Simulation summary

crystal  space group  case  method  result
C6H2Br2N2O  P212121  at 2 GPa  SOGGA11  computed band gap 1.87 eV
HfNi8  I4/mmm  -  GGA-PBEsol  D(E) averaged from about 0.2 eV below to about 0.2 eV above EF 1.315 states/eV per atom; spin polarization P close to the Fermi level -46.56 %; largest single-site spin moment (m_max) 0.306 μ_B